Simulation summary

Task: estimate the GGA-PBEsol result for Cl at the Σ11 (113)[1-10] symmetric tilt grain boundary in bcc W (one solute atom per 1.00 nm²) (remark: only its sign in r2SCAN was checked against measurements).
Answer: change in Griffith work of interfacial separation per solute atom (Rice-Wang, negative if embrittling), solute kept at the site where cleavage finds it -4.21 eV

Q: What does r²SCAN give for a Zn atom (bonded to 4 O; 3.74 Å from the defect) at an O vacancy (charge +2; the missing O was bonded to 2 In and 2 Zn; nearest metals Zn at 2.2 Å, In at 2.5 Å, In at 2.6 Å, Zn at 2.7 Å and Zn at 3.1 Å) in amorphous ternary oxide containing indium and zinc in a mole ratio of 1 to 2 (remark: such values missed their lab check; a learned potential made the glass)?
A: The QCC C_Q for Zn-67 is 17.0 MHz and the η (EFG) is 0.74.

Q: What does DD-PBE0 on HSE06 geometries give for the magnesium-silicon pair (Mg<sub>Ga</sub>–Si<sub>Ga</sub>) in monoclinic gallia (charge +1, spin 1/2, on the Ga site with 4 O at a mean 1.84 Å and the Ga site with 6 O at a mean 2.00 Å, about C1 symmetry, nucleus: Ga with 6 O at 1.94 to 2.09 Å, 2.09 Å from the atom with the most spin) (remark: the isotropic part lacks core polarization)?
A: The A<sub>iso</sub>(⁶⁹Ga) is -43.3 MHz and the ⁶⁹Ga anisotropic hyperfine parameter b (A∥ = a + 2b) is -0.42 MHz.

Q: What does r²SCAN give for an O atom (bonded to 3 In and 1 Ga; 3.12 Å from the defect) at an O vacancy holding two H (charge +2; as one H on metal and a hydroxyl; the missing O was bonded to 2 In and 2 Ga; nearest metals Ga at 1.8 Å, In at 2.4 Å, Ga at 2.4 Å, In at 2.4 Å and Ga at 3.4 Å) in amorphous ternary oxide containing indium and gallium in a mole ratio of 3 to 1 (remark: not checked against measurements; a learned potential made the glass; without the cell's charged background, about 0.2 eV higher per unit of positive charge; with the core hole its sign may differ)?
A: The initial-state ΔBE(O 1s) vs. the O mean in the defect-free film is 0.44 eV and the defect-induced initial-state shift in the O 1s binding energy of the same atom is 0.08 eV.

Q: What does HSE give for the scandium-scandium pair (Sc<sub>Mg</sub>–Sc<sub>Mg</sub>) in rock-salt magnesia (charge 0, spin 1, approx. D2h)?
A: The integrated spin density summed over all Mg sites is 0.13 electrons, the integrated spin density summed over all O sites is 0.37 electrons and the integrated spin density summed over all Sc sites is 1.50 electrons.

Q: What does r²SCAN+rVV10 give for the short-circuited Ru(0001)/Pca2_1-Hf<sub>0.5</sub>Zr<sub>0.5</sub>O<sub>2</sub>(111)/Ru(0001) heterostructure (6 cation planes thick, ordered alloy, hcp Ru strained to fit the film, abrupt single-domain model, polarization counted from cubic fluorite, with Mo in place of all the outermost cations and 1 O added for each outermost cation at its top interface, polarized toward the top interface, at the interface that the polarization points away from) (remark: not checked against measurements; the film became distorted at an interface)?
A: The number of contacts from film O to electrode Ru, normalized by interface area is 11.0 per nm², the minimum O(film)–Ru(electrode) interatomic distance d<sub>min</sub> is 1.97 angstrom, the average O–Ru contact length (O in the film, Ru in the electrode) is 2.17 angstrom, the number of contacts from film Zr to electrode Ru, normalized by interface area is 17.7 per nm², the minimum Zr(film)–Ru(electrode) interatomic distance d<sub>min</sub> is 2.98 angstrom and the average Zr–Ru contact length (Zr in the film, Ru in the electrode) is 3.46 angstrom.

Q: What does r²SCAN give for cadmium on the gallium sublattice at the As-core 90° Shockley partial dislocation in GaAs (gallium(III) arsenide) (space group F-43m) (Burgers vector 1/6⟨112⟩, line along ⟨110⟩, glide plane (111), core structure: glide set, with the double-period reconstruction, one defect per 16.0 Å of line)?
A: The nearest-neighbor distance of Cd at the dislocation core, charge state -1 is 2.60 angstrom, the q_Löwdin(Cd) at the dislocation core, defect charge q = -1 is 1.27 e, the distance from the dislocation core center to the most stable site, q = -1 is 4.4 angstrom and the percentage excess in Voronoi volume, in the pristine core, at its preferred site in charge state -1 is 6.0 %.

Q: What does optB88-vdW//rev-vdW-DF2 give for SiH3N(CH3)2 adsorbed on Si-terminated CoSi2(111) precovered with 2.7 Me-amd per nm² (1.49 nm² cell, Me-amd: N,N'-dimethylacetamidinate) (remark: the same calculation in rev-vdW-DF2 missed its lab check on clean surfaces; an adsorbed state may be short-lived; the layer has a lower arrangement that the search missed; the clean surface's cell may differ in width; it binds differently on the clean surface)?
A: The adsorption energy penalty vs. the clean surface (positive = weaker binding) is 0.45 eV.

Task: estimate the DD-r²SCAN result for substitutional fluorine on the sulfur site in molybdenite (molybdenum(IV) sulfide) (space group P6<sub>3</sub>/mmc) (total magnetization (μB): 0 for q = +1, 1 for q = 0).
Answer: configuration-coordinate difference ΔQ between the q = +1 and q = 0 equilibrium geometries 2.29 amu^½ Å and maximum ionic displacement between the +1 and 0 charge states 0.30 angstrom

Q: What does GGA-PBEsol give for a (101) superlattice of rutile TiO2 and SnO2 (3 and 1 cation planes in turn, stress-free, space group Pc, the ideal rutile cell's axes) (remark: not checked against measurements; the rutile cell can't hold a distortion that may lower it; functionals disagree on whether it's polar; the cell is polar, so this may be a frozen ferroelectric's response; undoped rutile TiO2 comes out much too soft)?
A: The formal-charge ionic polarization is 3.6 μC/cm2.

Q: What does PBE0-D3(BJ) on r²SCAN+rVV10 geometries give for one HF molecule in amorphous-phase GeS<sub>2</sub> (remark: not checked against measurements; a learned potential made the glass)?
A: The median permeation barrier over 5 cells (highest point on the lowest-barrier path through the glass, relative to the free gas) is -0.04 eV and the energy barrier for diffusion along the easiest path through the glass (highest point minus lowest-energy site, median of 5 supercells) is 0.39 eV.

Q: What does harmonic transition-state theory on optB88-vdW//rev-vdW-DF2 give for the reaction SiHCl3* → SiCl3* + H* on Si-terminated tetragonal WSi2(112) precovered with 12.9 O per nm² (1.24 nm² cell) (remark: the same calculation in rev-vdW-DF2 missed its lab check on clean surfaces' barriers; the surface itself rearranges; may include a further rebuilding of the surface)?
A: The lg(k<sub>fwd</sub>/s⁻¹) at 200 °C is 0.0, the lg(k<sub>fwd</sub>/s⁻¹) at 300 °C is 2.2, the lg(k<sub>fwd</sub>/s⁻¹) at 400 °C is 3.8, the log10 k<sub>b</sub> (s⁻¹ per site, unit coverages) at 300 °C is -0.2 and the log10(reaction probability per collision from the gas) at 300 °C, site blocking by the layer ignored is -8.6.